Ti-W-Cu compound Ti4WCu3 [P4/mmm], -4.5% biaxial strain parallel to (100), zero out-of-plane strain
functional: PBEsol
density of states within about 0.2 eV of the Fermi level: 1.060 states/eV per atom
spin polarisation near the Fermi level: -1.90 %
largest spin moment on one atom: 0.406 μB
energy relative to the unstrained cell: 68.89 meV/atom
mean in-plane stress, positive in tension: -17.42 GPa